compound  symmetry  system  theory  result
Sc2S2Se  Immm  (100) surface, 7.4 Å film  DFT (PBEsol)  calculated minimum direct band gap 1.302 eV
SrCa$_{8}$Bi$_{6}$  R-3  -  hybrid DFT (HSE06)  calculated minimum direct band gap 0.922 eV; hole effective mass (harmonic mean over directions) 0.201 m₀
Ga$_{4}$N$_{3}$P  R3m  (11-20) slab, 5.0 Å thin film  hybrid DFT (HSE06)  calculated minimum direct band gap 1.980 eV
Ca2MgSbBi  Cmc21  (100) surface, 9.4 Å film  hybrid DFT (HSE06)  calculated minimum direct band gap 0.787 eV
Mg$_{5}$SSe$_{4}$  Immm  (010) slab, 8.1 Å thin film  HLE17  calculated minimum direct band gap 2.783 eV
Ag$_{3}$AsSe$_{4}$  Pmn2$_{1}$  (100) slab, 8.0 Å thin film  hybrid DFT (HSE06)  calculated minimum direct band gap 2.360 eV
Ag2HgSiS3Te  Cm  -  hybrid DFT (HSE06)  calculated minimum direct band gap 1.394 eV
HfSnGe$_{2}$O$_{8}$  Cmmm  (010) slab, 9.9 Å thin film  HISS+SOC  calculated minimum direct band gap 4.204 eV